First-principles data

At the PBEsol level, Mo substituting for W (Mo_{W}) in intermetallic WNi4 (I4/m, no. 87) (with 25% molybdenum) shows a density of states within about 0.4 eV of the Fermi level of 1.017 states/eV per atom.